Crystal; Space group; Method; Bulk modulus [GPa]
Cu3Mg2TaO6; C2/m; r2SCAN meta-GGA; 135